formula	case	method	remark	relative energy (wurtzite phase = 0) [meV per formula unit]
(Si, C)-codoped zb-AlN (Si on 8.33% of cation sites, C on 8.33% of anion sites)	zero external stress, random alloy modelled by one Al₄₄Si₄C₄N₄₄ SQS	DFT (LDA)	not checked against measurements	32.3
ZB AlN containing 4.17% strontium and 4.17% germanium (cation basis)	zero external stress, random alloy modelled by one Al₄₄Sr₂Ge₂N₄₈ SQS	DFT (r2SCAN)	not checked against measurements	64.9